First-principles data

A15 Nb<sub>3</sub>Te, Ga<sub>Nb</sub> defect, substituted fraction x = 1/24 by hybrid DFT (HSE06) => electronic density of states near the Fermi level (within about 0.4 eV) 0.435 states/eV per atom
tetragonal Ca<sub>2</sub>TaPt<sub>3</sub>Si<sub>4</sub> (P-4m2) by vdW-DF-cx => electronic density of states near the Fermi level (within about 0.4 eV) 0.410 states/eV per atom
hexagonal LaRu<sub>2</sub>Ga<sub>3</sub> (P6/mmm), Zn<sub>Ga</sub> defect, substituted fraction x = 1/18 by hybrid DFT (HSE06) => electronic density of states near the Fermi level (within about 0.4 eV) 0.583 states/eV per atom
orthorhombic La<sub>2</sub>Pt<sub>3</sub>AgGe<sub>4</sub> (C222) by DFT (PBEsol) => electronic density of states near the Fermi level (within about 0.4 eV) 0.467 states/eV per atom
tetragonal Mo<sub>5</sub>Cr<sub>4</sub> (I4/mmm) by DFT (PBEsol) => electronic density of states near the Fermi level (within about 0.4 eV) 0.799 states/eV per atom, modulus of rigidity (Hill average) 124.8 GPa, VRH-averaged elastic modulus E 324.8 GPa, second-order elastic constant C<sub>11</sub> 480.7 GPa, second-order elastic constant C<sub>12</sub> 167.3 GPa, second-order elastic constant C<sub>13</sub> 168.2 GPa
trigonal La<sub>3</sub>Pt<sub>2</sub>NiIn<sub>3</sub> (P31m), V<sub>Pt</sub><sup>0</sup> defect, 27-site supercell by rev-vdW-DF2 => electronic density of states near the Fermi level (within about 0.4 eV) 0.725 states/eV per atom
hexagonal Ba<sub>2</sub>Sr<sub>3</sub>In<sub>5</sub>Sn (P-6m2), In<sub>Sr</sub><sup>0</sup> defect (5-fold site), 33-site supercell by DFT (r2SCAN) => electronic density of states near the Fermi level (within about 0.4 eV) 0.432 states/eV per atom
tetragonal HfAlC<sub>2</sub> (P4/mmm), Zn<sub>Al</sub> defect, substituted fraction x = 1/8 by SCAN+rVV10 => electronic density of states near the Fermi level (within about 0.4 eV) 0.497 states/eV per atom
Zr3Sn (Pm-3m) by hybrid DFT (HSE06) => electronic density of states near the Fermi level (within about 0.4 eV) 0.874 states/eV per atom
Cr2CoB2 (P4/mbm) by optB88-vdW => electronic density of states near the Fermi level (within about 0.4 eV) 1.008 states/eV per atom, spin polarisation of the electronic states near the Fermi level -17.52 %, maximum atom-resolved spin moment 0.451 Bohr magnetons
U2N2Te (I4/mmm), S substituting for N, 1 in 10 by DFT (PBEsol) => electronic density of states near the Fermi level (within about 0.4 eV) 1.688 states/eV per atom, spin polarisation of the electronic states near the Fermi level 89.34 %, total magnetization of the cell 20.98 Bohr magnetons, maximum atom-resolved spin moment 1.540 Bohr magnetons
orthorhombic BaCu<sub>2</sub>Al<sub>3</sub> (Cmcm), Au<sub>Cu</sub> defect, substituted fraction x = 1/8 by DFT (r2SCAN) => electronic density of states near the Fermi level (within about 0.4 eV) 0.260 states/eV per atom
Hf3Zr3C2P2 (Cm) by HSEsol => electronic density of states near the Fermi level (within about 0.4 eV) 0.314 states/eV per atom
monoclinic NbWV<sub>2</sub>O<sub>8</sub> (Cm), N<sub>O</sub> defect (site 4 of 8), substituted fraction x = 1/24 by r2SCAN+rVV10 => electronic density of states near the Fermi level (within about 0.4 eV) 0.235 states/eV per atom, spin polarisation of the electronic states near the Fermi level 78.80 %, total magnetization of the cell 13.91 Bohr magnetons, maximum atom-resolved spin moment 1.726 Bohr magnetons
infinite-layer SrCuO2 (P4/mmm), Se substituting for Cu, 1 in 8 by DFT (r2SCAN) => electronic density of states near the Fermi level (within about 0.4 eV) 0.223 states/eV per atom
Fe15Si (Pm-3m) by DFT-LDA => electronic density of states near the Fermi level (within about 0.4 eV) 1.071 states/eV per atom, spin polarisation of the electronic states near the Fermi level 20.34 %, maximum atom-resolved spin moment 2.334 Bohr magnetons
rhombohedral Mg<sub>3</sub>RhZn<sub>8</sub> (R3m) by SCAN+rVV10 (remark: doubtful) => electronic density of states near the Fermi level (within about 0.4 eV) 0.214 states/eV per atom
hexagonal Mg<sub>3</sub>Pt<sub>3</sub>Zn<sub>2</sub> (P6<sub>3</sub>/mcm), Hg<sub>Zn</sub> defect, substituted fraction x = 1/8 by GAM => electronic density of states near the Fermi level (within about 0.4 eV) 0.375 states/eV per atom
Ba6PdAu2Ag (R3), neutral Pd interstitial, 30-atom cell by DFT (r2SCAN) => electronic density of states near the Fermi level (within about 0.4 eV) 0.643 states/eV per atom
tetragonal Ru<sub>3</sub>IrCu<sub>2</sub>Al<sub>6</sub> (P4/mmm), O<sub>i</sub><sup>0</sup> defect, 48-site supercell by vdW-DF-cx => electronic density of states near the Fermi level (within about 0.4 eV) 0.477 states/eV per atom
tetragonal Ba<sub>2</sub>Ga<sub>3</sub>Sn<sub>5</sub> (P-4m2) by GAM => electronic density of states near the Fermi level (within about 0.4 eV) 0.492 states/eV per atom
Pt2CuAl (P4/mmm), Ta substituting for Al, 1 in 8 by optPBE-vdW => electronic density of states near the Fermi level (within about 0.4 eV) 0.254 states/eV per atom
TaCo5 (Cmmm), Hf substituting for Ta, 1 in 6 by DFT (PBEsol) => electronic density of states near the Fermi level (within about 0.4 eV) 1.097 states/eV per atom, spin polarisation of the electronic states near the Fermi level -34.35 %, total magnetization of the cell 28.91 Bohr magnetons, maximum atom-resolved spin moment 1.296 Bohr magnetons
trigonal La<sub>3</sub>RhAl<sub>3</sub>Sn<sub>2</sub> (P31m) by hybrid DFT (HSE06) => electronic density of states near the Fermi level (within about 0.4 eV) 0.317 states/eV per atom